r²SCAN-D4//ωB97X-D3(BJ) run on gas-phase reaction MoO2(acac)2 + SiH(NH2)3 → MoH(O)(OSi(NH2)3)(acac)2, second reactant: a molecular model of a hydride on nitride; surface modeled: silicon nitride; acac: acetylacetonate (remark: not checked against measurements) finished: activation enthalpy at 298 K (from separated reactants, singlet path) = 62.7 kJ/mol
r²SCAN on HSE06 geometries run on zircon-type ZrSiO4, N(O)-La(Zr) associate, charge +1, spin 1/2, about C1 symmetry (remark: a lower, rearranged state exists) finished: net spin on all the La atoms = 0.02 electrons, net spin on all the N atoms = 0.65 electrons, net spin on all the O atoms = 0.32 electrons, net spin on all the Si atoms = 0.01 electrons, net spin on all the Zr atoms = 0.01 electrons
r²SCAN+rVV10 run on restructured C54 TiSi2(001) with 0.6 N nm⁻² adsorbed on the initially bare surface, reaction N(g) → N(surface), 1.57 nm² cell (remark: not checked against measurements; a rebuilt layer, which a real surface needn't reach) finished: mean reaction energy (from zero up to this coverage) = -6.56 eV
r²SCAN ΔSCF on r²SCAN+rVV10 geometries run on hydroxylated β-Ga2O3(010) surface with 5.8 terminal and 5.8 bridging OH groups per nm², C atom (in C4H10GaO; bonded to 3 H and C; one of 2 alike) of the adsorbed product of the step O-GaEt2* + N2O → O-GaEt(OEt)* + N2 (earlier: GaEt3 binds at O-H and loses Et as C2H6), coverage 0.73 per nm² (remark: its lab check passed, but had no case like this; the product may have lower forms) finished: core-level C 1s binding energy (from the vacuum level of the adsorbate-free surface, calibrated to one measured line) = 290.08 eV
DD-r²SCAN run on wurtzite GaN (P63mc), As on N's site next to B on Ga's site, net spin 1 μB at charge +1 and 0 μB at charge 0 (remark: such barriers missed their lab check, and real ones can be far lower) finished: classical capture barrier from the configuration-coordinate curves (electron capture at charge +1) = 1.40 eV, Marcus capture barrier (electron capture at charge +1) = 1.75 eV, Marcus capture barrier (hole capture at charge 0) = 0.01 eV
r²SCAN run on amorphous InGaZnO_x (In/Ga/Zn molar ratio 3/2/1), In atom (bonded to 5 O; 2.70 Å from the defect) at interstitial H (charge -1; as H on metal; nearest metals Zn at 1.8 Å, In at 1.8 Å, In at 2.7 Å, Zn at 3.3 Å and Zn at 3.3 Å) (remark: such values missed their lab check, which had only other elements; a learned potential made the glass; usually not the lowest form at this charge) finished: quadrupole coupling C_Q of ¹¹⁵In = 204 MHz, field-gradient asymmetry η = 0.59
BEEF-vdW on rescaled rev-vdW-DF2 geometries run on H out-diffusion at the Al/Ru-terminated RuAl(110) surface, the most weakly bound atom of an adsorbed layer of 10.5 H atoms/nm² (8 per cell), with the others left on the surface, from its most stable site 2.15 to 4.3 Å deep to that up to 2.15 Å deep (remark: not checked against measurements) finished: overall barrier (without zero-point energy) = 0.19 eV
HSE06 on r²SCAN+rVV10 geometries run on monoclinic ZrO2, space group P21/c, with La on 9.38% and V on 9.38% of cation sites, stress-free, one quasi-random Zr26La3V3O64 cell (remark: not checked against measurements; the polar phase is strongly distorted) finished: highest filled level relative to the polar Pca21 phase's (aligned at the anions) = -0.03 eV, lowest empty level relative to the polar Pca21 phase's (aligned at the anions) = -0.02 eV
r²SCAN run on gallium zinc oxide (amorphous, 1 Ga per 2 Zn), O atom (neighbours Zn at 1.80 Å (which has 3 O), Ga at 1.89 Å (4 O), Zn at 1.99 Å (5 O), Zn at 2.16 Å (4 O); 3.59 Å from the defect) at an O vacancy (charge +2; the missing O was bonded to 1 Ga and 3 Zn; nearest metals Zn at 2.5 Å, Zn at 2.7 Å, Zn at 2.8 Å, Zn at 2.9 Å and Ga at 3.0 Å) (remark: not checked against measurements; a learned potential made the glass; includes a lasting rearrangement of the glass; without the cell's charged background, about 0.2 eV higher per unit of positive charge; with the core hole its sign may differ) finished: initial-state O 1s binding-energy shift (relative to its element's mean in the defect-free film) = -0.01 eV, initial-state O 1s binding-energy shift (relative to the same atom without the defect) = 0.55 eV
rev-vdW-DF2//r²SCAN+rVV10 run on bare rutile TiO2(110), ligand transfer O* + PCl3 → O-PCl2* + Cl*, which hands Cl to a top Ti atom (originally bonded to 5 O), 1.15 nm² cell (remark: not checked against measurements; sensitive to the slab's thickness) finished: reaction energy (from the separated reactants to the product, at the best site found) = -1.82 eV
rev-vdW-DF2 run on decomposition of adsorbed CHCCHCHO to adsorbed CCHCHO and adsorbed CH on the Pt(111) surface (remark: not checked against measurements) finished: reaction energy (each species adsorbed separately) = -0.67 eV
RPBE run on diamond-cubic germanium (Fd-3m), C(Ge)-Bi(Ge) associate, at the measured lattice, charge 0, C3v symmetry, local vibrational mode: the highest of 2, 2-fold degenerate (remark: the cell may be too small) finished: harmonic wavenumber (64-site cell, one k-point) = 522 cm-1
B3LYP-D4/C-PCM run on the intermediate in the aqueous cleavage of the Si-H bond of Si(GeH3)3-H (a cluster model of SiGe) by OH⁻ with N(CH3)4⁺, 3 further explicit waters, etchant at 1 mol/L, its parts already together, associative path; at this point: adduct finished: Si-H distance (bond to the leaving group) = 1.477 Å, Si-O distance (new bond) = 1.785 Å, angle between the new bond and the bond to the leaving group = 92 degrees
r²SCAN+rVV10 run on amorphous Si3N4 with 4.3 NH2 and 4.3 NH per nm², etch step (*N)3Si(NH2) + HF(g) → (*N)2SiF(NH2) + *NH (HF breaking the Si-N back bond, with a neighbouring group of the surface as the proton's relay), at the Si that starts bonded to N at 1.72, N at 1.75, N at 1.77 and N at 1.77 Å, whose 1.77 Å bond breaks, 1.16 nm² cell (remark: one patch of a glass that a learned potential made; one site of one small amorphous model; the surface is metastable, as it has a lower form) finished: zero-point correction to the adsorption energy before reaction = 0.09 eV
r²SCAN on HSE06 geometries run on rutile tin dioxide, Ir(Sn) defect, charge +1, spin 1, about D2h symmetry, nucleus: Ir with 6 O at 1.94 to 1.97 Å, part of the defect and with the most spin finished: net spin on the atom (in its Voronoi cell) = 1.130 electrons
r²SCAN+rVV10 run on (101) surface of α-cristobalite SiO2 with 4.9 Q³ silanols/nm², band of the O-H stretch of OH bonded to Si (one mode per cell) at the reacting site after the step Hf-O-H* + ZnEt2 → Hf-O-ZnEt* + C2H6 (earlier: HfCl4 binds at O-H and loses Cl as HCl, then H2O replaces the grafted group's Cl with OH, releasing HCl (three times)), 1.6 nm² cell (remark: not checked against measurements; the product may have lower forms) finished: infrared intensity (per cell, field normal to the surface) = 14 km/mol
r²SCAN run on gallium zinc oxide (amorphous, 1 Ga per 5 Zn), O atom (bonded to 1 Ga and 2 Zn at 1.88 to 1.98 Å), defect-free, quenched sample 6 (remark: such values missed their lab check; a learned potential made the glass) finished: quadrupole coupling C_Q of ¹⁷O = 3.54 MHz, field-gradient asymmetry η = 0.44
HSE06 ΔSCF on r²SCAN geometries run on monoclinic hafnium oxide (P2_1/c), La(Hf)-F(O) associate, charge 0, on the O site with 3 Hf at 2.04 to 2.14 Å, atom: O with 2 Hf at 1.98 to 2.09 Å and 1 La at 2.24 Å, 2.2 Å from the defect (remark: such values missed their lab check) finished: core-level O 1s binding-energy shift (relative to the same site in the perfect crystal) = -0.41 eV, core-level O 1s binding-energy shift (relative to the mean over O's sites in the perfect crystal) = -0.67 eV
transition-state theory on r²SCAN+rVV10 with PBEsol's prefactor run on isolated Zn(ads) at step B (triangular microfacet) of Ti(0001) (remark: this method missed its lab check on barriers; the program warned about an electronic state) finished: rate per path of descending the step by a hop (25 °C) = 13 s⁻¹, rate per path of descending the step by a hop (100 °C) = 2600 s⁻¹, rate per path of descending the step by a hop (250 °C) = 1e+06 s⁻¹, rate per path of descending the step by a hop (400 °C) = 2.8e+07 s⁻¹
ωB97M-V//ωB97X-D3(BJ) run on the gas-phase dissociative electron attachment e⁻ + Fe(acac)3 → Fe(acac)2 + acac⁻, acac: acetylacetonato (remark: not checked against measurements) finished: thermochemical threshold energy at 0 K = -0.64 eV
rev-vdW-DF2 run on surface reaction CH3OH(ads) → CH3(ads) + OH(ads) on CO-covered Ir(111) (7.8 CO per nm²), 1.03 nm² cell (remark: not checked against measurements; the layer rearranges into a higher form than its reference, and a lower one may exist) finished: reaction energy (each species adsorbed separately) = 0.35 eV
r²SCAN on HSE06 geometries run on wurtzite aluminum nitride, Ti(Al)-Be(Al) associate, charge -1, spin 1/2, about Cs symmetry, nucleus: Al with 4 N at 1.87 to 1.92 Å, 3.26 Å from the atom with the most spin, mean of 2 alike (remark: the isotropic part lacks core polarization) finished: isotropic ²⁷Al hyperfine coupling a = 12.8 MHz, axial ²⁷Al hyperfine coupling b (A∥ = a + 2b) = 1.04 MHz
HSE06 run on ZB gallium arsenide, Ta(i) defect, charge +1, spin 1, about C3v symmetry, nucleus: Ga with 4 As at 2.38 to 2.55 Å and 1 Ta at 2.69 Å, 2.69 Å from the atom with the most spin, mean of 3 alike (remark: the isotropic part lacks core polarization) finished: principal ⁶⁹Ga hyperfine value (smallest in size) = -23.3 MHz, principal ⁶⁹Ga hyperfine value (middle in size) = -35.7 MHz, principal ⁶⁹Ga hyperfine value (largest in size) = -36.9 MHz
HSE06 on r²SCAN geometries run on amorphous form of In2O3, O atom (bonded to 3 In; 3.61 Å from the defect) at an O vacancy holding one H (charge +1; as H on metal; the missing O was bonded to 4 In; nearest metals In at 2.0 Å, In at 2.1 Å, In at 2.2 Å, In at 2.9 Å and In at 3.5 Å) (remark: such values missed their lab check; a learned potential made the glass) finished: quadrupole coupling C_Q of ¹⁷O = 5.73 MHz